Calculated properties

1. In3Ga2AsSb4 [R3m], -0.75% uniaxial strain along [0001]: HSE06 theoretical smallest valence-to-conduction band gap at the same k-point 0.155 eV, E(ε) − E(0) 0.504 meV per atom, uniaxial stress (tension positive) -0.689 GPa
2. RbLiHgTe2 [I-4m2]: revM11 theoretical smallest valence-to-conduction band gap at the same k-point 5.153 eV
3. TlAlPAs [R3m]: HSE06 theoretical smallest valence-to-conduction band gap at the same k-point 0.748 eV
4. ScInS2 [R3m], -3.6% biaxial strain in the (0001) plane: LDA (remark: doubtful: the gap is so narrow that the bands may be crossed or inverted) theoretical smallest valence-to-conduction band gap at the same k-point 1.333 eV
5. LuIn4GaN6 [C2/m]: optPBE-vdW theoretical smallest valence-to-conduction band gap at the same k-point 0.193 eV
6. GaAlAsSb [Pmc21], +1% biaxial strain in the (100) plane, other dimensions held: SCAN0 theoretical smallest valence-to-conduction band gap at the same k-point 1.578 eV, E(ε) − E(0) 2.244 meV per atom, mean biaxial stress (tension positive) 1.627 GPa
7. ordered Hg0.25Cd0.75Te [Amm2], on the lattice of HgZn3Te4: HSE06 theoretical smallest valence-to-conduction band gap at the same k-point 1.380 eV [expt.: Hg0.25Cd0.75Te (alloy, F-43m): optical gap 1.03 eV (film, electrodeposited, annealed at 300 C, optical absorption)]
8. RbNbCl6 [R-3], at 8 GPa: PBEsol theoretical smallest valence-to-conduction band gap at the same k-point 2.049 eV
9. RbLiGeF6 [P312]: GW (G₀W₀@PBEsol) theoretical smallest valence-to-conduction band gap at the same k-point 10.95 eV
10. KIrS2 [P3m1]: HSE06 theoretical smallest valence-to-conduction band gap at the same k-point 2.285 eV
11. Al2Ga2SbAs3 [Pmm2], +0.75% biaxial strain in the (001) plane: DD-RSH-CAM theoretical smallest valence-to-conduction band gap at the same k-point 1.386 eV
12. Cu2In2STe3 [C2]: PBEsol0+SOC theoretical smallest valence-to-conduction band gap at the same k-point 1.461 eV
13. ordered CdSe0.5Te0.5 [P-4m2]: MS-PBEl theoretical smallest valence-to-conduction band gap at the same k-point 0.737 eV
14. Ca2IrH5 [I4mm]: r2SCAN theoretical smallest valence-to-conduction band gap at the same k-point 1.040 eV
15. MgTe2 [Pnnm]: GLLB-SC theoretical smallest valence-to-conduction band gap at the same k-point 1.514 eV
16. Cd4BeSeTe4 [R3m]: HSE12s theoretical smallest valence-to-conduction band gap at the same k-point 1.443 eV
17. AgInSeTe [R3m]: HSE06 (remark: doubtful) theoretical smallest valence-to-conduction band gap at the same k-point 0.268 eV
18. KBO2 [I-42d]: PBEsol theoretical smallest valence-to-conduction band gap at the same k-point 6.431 eV
19. thortveitite (Sc2Si2O7), +2.4% biaxial strain in the (001) plane: optB88-vdW theoretical smallest valence-to-conduction band gap at the same k-point 4.492 eV
20. K2Li4AsSb [Pmm2]: r²SCAN+SOC theoretical smallest valence-to-conduction band gap at the same k-point 1.139 eV
21. ordered AlP0.8Sb0.2 [R3m], +0.5% biaxial strain in the (0001) plane: HSE06 theoretical smallest valence-to-conduction band gap at the same k-point 1.383 eV
22. InGa2P3 [I-4m2], +2.4% biaxial strain in the (001) plane, other dimensions held: HSE06 theoretical smallest valence-to-conduction band gap at the same k-point 1.730 eV, E(ε) − E(0) 13.36 meV per atom, mean biaxial stress (tension positive) 4.041 GPa
23. TlAlCl2F4 [C2/m], on the lattice of TlGaCl2F4: HSE06 theoretical smallest valence-to-conduction band gap at the same k-point 3.153 eV
24. Na2Mg2PAs [P4mm]: DSH theoretical smallest valence-to-conduction band gap at the same k-point 2.292 eV
25. GeSi2 [I41/amd], -1% uniaxial strain along [100]: HSE06 theoretical smallest valence-to-conduction band gap at the same k-point 1.047 eV
26. chalcopyrite-type CuPN2: BLYP theoretical smallest valence-to-conduction band gap at the same k-point 2.164 eV
27. ZnIn2Se4 [P-42m], +2% biaxial strain in the (001) plane, other dimensions held: evGW0@PBEsol theoretical smallest valence-to-conduction band gap at the same k-point 1.659 eV [expt.: unstrained ZnIn2Se4 (phase not stated): smallest direct gap 2.0 eV]
28. LiVF6 [C2/m]: HSE06 theoretical smallest valence-to-conduction band gap at the same k-point 4.951 eV
29. Sr2Se3 [I41md]: HISS+SOC theoretical smallest valence-to-conduction band gap at the same k-point 1.673 eV, hole eff. mass (directional harmonic avg.) 0.836 mₑ
30. In3Ga3SSe5 [Cm]: r²SCAN+D3(BJ) theoretical smallest valence-to-conduction band gap at the same k-point 1.150 eV
31. HfO2 [P42/nmc]: PBEsol theoretical smallest valence-to-conduction band gap at the same k-point 4.676 eV [expt.: HfO2 (phase not stated): smallest direct gap 5.9 eV]
32. BaMgTe2 [Cmcm]: AM05 theoretical smallest valence-to-conduction band gap at the same k-point 1.956 eV